Calculated properties

Crystal; Symmetry; Theory; Remark; Formation energy [eV per atom]
Au2Ga; P63/mmc; MS-B86bl; -; -0.16
CaN₂Cl₂; No. 12; rVV10; -; -1.59
Cu3VS3Te; R3m; r2SCAN; -; -0.63
ZrPdSn; F-43m; r²SCAN+rVV10; -; -0.88
LaYMn₂Ru₂P₄; No. 21; r2SCAN; -; -0.96
Au₂Sn; No. 129; MACE-MPA-0 (machine-learned potential); -; -0.11
InAlBi2; Pmmn; LDA; -; 0.06
Sc2O; P63mc; BEEF-vdW; -; -1.94
Li₂ZnGeTe₄; No. 121; PET-MAD-S 1.6 (machine-learned potential); -; -0.62
SrSbO3; R-3; r2SCAN; -; -2.19
ZnSnSbBi; No. 160; MS2; doubtful: it includes the strain energy of another functional's geometry; 0.10
Zn₆S₃Te₂Se; No. 5; AM05; -; -0.51
CsZnAs; No. 12; PET-MAD-S 1.6 (machine-learned potential); -; -0.55
KAgC2; P4/mmm; vdW-DF2; -; -0.02
La₂Al₂Se₃S; No. 6; r2SCAN; -; -1.55
SrAg₂Te₂; No. 139; r2SCAN; -; -0.80
Ta₂CrFe; No. 225; HSE06; -; 0.25
SnGeSc₂S₅; No. 160; vdW-DF3-opt1; -; -1.32
Ba2AuO2I; R-3m; r2SCAN; -; -2.17
IrRh2; Immm; MACE-MPA-0 (machine-learned potential); -; -0.02
Rb₂Au₂SeS₃; No. 38; r²SCAN+rVV10; doubtful: it includes the strain energy of another functional's geometry; -0.73
Zn₃HgS₂Se₂; No. 160; PBEsol; -; -0.57
Ca₂MgCd₃Sb₄; No. 8; LDA; -; -0.55
TaRhNiMn; No. 119; r2SCAN; -; -0.35
AlIn₃Ge₂S₂; No. 5; MACE-MPA-0 (machine-learned potential); -; -0.27
Sc₆In₂O; No. 225; PBEsol; -; -1.01
CoNi₂Cu; No. 123; LDA; doubtful: it includes the strain energy of another functional's geometry; 0.02
Fr₂TlGaCl₆; No. 225; r²SCAN+SOC; -; -1.69
GaAlAsSb; No. 156; r²SCAN+D4; -; -0.34
Nb₂SeS₃; No. 164; r²SCAN+D3(BJ); -; -1.18
Ta5WLi4; Cmmm; r²SCAN+D3(BJ); -; 0.37
Pd₂AuZn₆; No. 189; r²SCAN+SOC; -; -0.30